First-principles data

| compound | case | functional | remark | change in apparent activation energy relative to the clean surface, both measured from the gas phase [eV] |
|---|---|---|---|---|
| elementary step MoCl5* → MoCl4* + Cl* on CH3-covered Mo(110) with 3.6 preadsorbed CH3 per nm² | lateral cell area: 1.12 nm² | r2SCAN+rVV10//rev-vdW-DF2 | the same calculation in rev-vdW-DF2 missed its lab check on clean surfaces' barriers; the saddle has no imaginary mode on a rigid slab; the layer rearranges into a higher form than its reference, and a lower one may exist; the clean surface's value is doubtful | 0.33 |
| CH3OH* dissociation to CH2OH* and H* on the Ru(0001) surface with 1.3 preadsorbed EtCp ligands per nm² | lateral cell area: 1.59 nm² | RPBE//rev-vdW-DF2 | the clean surface's cell may differ in width | 0.27 |
| NH3* dissociation to NH2* and H* on the Ir(111) surface with 1.2 preadsorbed EtCp ligands per nm² | lateral cell area: 1.61 nm² | r2SCAN+rVV10//rev-vdW-DF2 | the same calculation in rev-vdW-DF2 missed its lab check on clean surfaces' barriers; the clean surface's cell may differ in width | 0.16 |
| the reaction Al(CH3)3* → Al(CH3)2* + CH3* on Al-terminated θ-CuAl2(001) precovered with 8.2 Cl per nm² | 1.46 nm² cell | rev-vdW-DF2 | this method missed its lab check on clean surfaces' barriers; the surface itself rearranges; the layer rearranges into a higher form than its reference, and a lower one may exist; it binds differently on the clean surface | 0.83 |